Calculated properties

Crystal; Space group; Case; Method; Rhodium Bader net charge in the minimum-energy state [e]; Magnetic moment of Rh in the lowest-energy state [Bohr magnetons]; Relaxation volume in the lowest-energy state [Å3]; Shortest Rh-W distance in the lowest-energy state [Å]
tungsten; Im3̄m; rhodium diffusing by the vacancy mechanism, occupying the W lattice site, associated with a missing W atom; r²SCAN; -0.82; 0; -7.2; 2.74